A Ru atom (bonded to 8 C) of intact adsorbed RuCpEt(CO)2 on bare, unpassivated (100) TiN (at a coverage of 0.86/nm²) was studied in r2SCAN on r2SCAN+rVV10 geometries, where its Bader charge on Ru in the ground state equals 0.71 e, its Bader charge on core-ionised Ru, counting the hole's positive charge equals 0.32 e and its adsorbate Bader electron gain in the core-hole state (overstates charge transfer) equals 0.88.
The reaction O-H* + GaI3 → O-GaI2* + HI (first ligand exchange) on β-Ga2O3(010), hydroxylated, terminal OH 5.8 nm⁻², bridging OH 5.8 nm⁻² (1.37 nm² supercell) was studied in rev-vdW-DF2//r2SCAN+rVV10 (remark: r2SCAN+rVV10 missed its lab check on barriers; a lower path may exist), where its barrier height referenced to the adsorbed state equals 1.51 eV, its E_TS relative to separated reactants equals 0.17 eV, its activation energy of the reverse reaction starting from the adsorbed products equals 0.87 eV and its overall energy barrier including desorption (largest rise from any state to a later one) equals 1.51 eV.
2D NbOI2 (monolayer, NbOI2 prototype) (+2% uniaxial strain along the halogen-bridged direction with the perpendicular axis clamped, polar-start relaxation) was studied in DFT (LDA) (remark: not checked against measurements; it has no polar well), where its periodicity along the metal-oxygen chain axis equals 3.834 angstrom, its cell length along the halogen-bridged axis equals 7.550 angstrom, its thickness between the outermost atomic planes equals 4.50 angstrom, its M–M bond alternation across the halogen bridges, long minus short equals 1.263 angstrom, its 2D stress along the M–O chain axis (+ = tension) equals 0.03 N/m and its 2D stress σ along the halide-bridged axis, positive for tension equals 1.33 N/m.
An O atom (bonded to 2 In and 1 Ga at 1.86 to 2.12 Å) in amorphous indium-gallium oxide (1:2 In:Ga) (quenched, defect-free, sample ID 6) was studied in HSE06 on r2SCAN geometries (remark: such values missed their lab check; a learned potential made the glass), where its oxygen-17 quadrupolar coupling C_Q equals 5.70 MHz.
Within r2SCAN+rVV10//rev-vdW-DF2, N2 adsorbed on Ru(0001) precovered with 1.3 dmbd per nm² (1.59 nm² cell, dmbd: 2,3-dimethylbutadiene) (remark: the same calculation in rev-vdW-DF2 missed its lab check on clean surfaces) is found to have an E_ads (negative if bound) of -0.89 eV.
Within rev-vdW-DF2, atomically adsorbed chlorine on N(CH3)2-covered NiSi2(111) (Si-terminated, initial N(CH3)2 coverage 3.5/nm²) (supercell area of 1.15 nm²) is found to have a q_Bader(ads) of -0.73 e, a ΔWF on adsorption of 0.19 eV and an upper end of the adsorbate's harmonic vibrational spectrum of 272 cm-1.
Within DFT-HSE06, a near-interface V_O–F defect in the a-SiO2/β-Ga2O3(-201) stack (β-Ga2O3, d = 1.0 Å from interface 1) (remark: one site in one model; shallow levels aren't counted) is found to have a stable charge across the gap of β-Ga2O3 of 1 e.
The F–F complex (F_O–F_O) in alpha-quartz germanium oxide (P3121) (charge -1, spin 1/2, about C1 symmetry, nucleus: Ge with 2 O at 1.82 Å, 1 F at 1.83 Å and 1 Ge at 2.67 Å, with the most spin) was studied in DFT-HSE06 (remark: this charge is never the stable one), where its germanium-73 quadrupole coupling constant (QCC) equals 58.0 MHz, its EFG asymmetry parameter η equals 0.55, its spin density integrated over the atom's Voronoi cell equals 0.294 electrons, its integrated s spin density inside the atomic PAW sphere equals 0.184 electrons, its p-orbital spin population in the atom's PAW sphere equals 0.069 electrons and its d-orbital spin population in the atom's PAW sphere equals 0.002 electrons.
Within binary-encounter-Bethe (BEB) theory on G0W0 levels//ωB97X-D3(BJ), gaseous GaMe2(Me-amd) (name: (N,N'-dimethylacetamidinato)dimethylgallium) (remark: not checked against measurements) is found to have a rate coefficient for ionization by electron impact (Maxwell–Boltzmann distribution, k_BT_e = 2 eV) of 8.4e-16 m³/s, a rate coefficient for ionization by electron impact (Maxwell–Boltzmann distribution, k_BT_e = 3 eV) of 5.9e-15 m³/s, a rate coefficient for ionization by electron impact (Maxwell–Boltzmann distribution, k_BT_e = 5 eV) of 3.6e-14 m³/s and a rate coefficient for ionization by electron impact (Maxwell–Boltzmann distribution, k_BT_e = 10 eV) of 1.8e-13 m³/s.
the reaction HCOOH* → HCO* + OH* on Mo(110) precovered with 1.1 PhMe per nm² (supercell area of 1.75 nm²) was studied in harmonic transition-state theory on rev-vdW-DF2 (remark: this method missed its lab check on clean surfaces' barriers), where its log10 k_f(200 °C) in s⁻¹ equals 10.4, its log10 k_f(300 °C) in s⁻¹ equals 10.9, its log10 k_f(400 °C) in s⁻¹ equals 11.3 and its log10 k_b (s⁻¹ per site, unit coverages) at 300 °C equals -2.8.
The etch step Br2(g) → Br (on 1 N and 1 Si) + Br (on 1 Si) (Br2 breaking its Br-Br bond) on clean β-Si3N4(0001) surface (cell area 1.50 nm²) was studied in r2SCAN+rVV10 (remark: not checked against measurements; a lower path may exist; the surface is metastable, as it has a lower form), where its E_act (adsorbed reactants → TS) equals 0.57 eV, its TS energy relative to isolated reactants equals -0.91 eV and its reverse barrier equals 0.93 eV.
Within DFT-r2SCAN, a Zn atom (bonded to 4 O; 3.37 Å from the defect) at interstitial H (charge +1; as a hydroxyl; nearest metals Zn at 2.4 Å, In at 2.5 Å, Zn at 2.5 Å, In at 2.6 Å and Zn at 3.0 Å) in amorphous indium-zinc oxide (1:3 In:Zn) (remark: such values missed their lab check; a learned potential made the glass) is found to have a nuclear quadrupole coupling constant C_Q of ⁶⁷Zn of -10.6 MHz and an EFG asymmetry parameter η of 0.53.